Calculations on the hafnium oxide (010) surface in C2/m (11.8 Å film) with hybrid DFT (HSE06) yield an average nearest-neighbor distance of 1.999 Å, a distance between the top and bottom atomic planes of the slab of 10.47 Å and a minimum interatomic distance of 1.923 Å.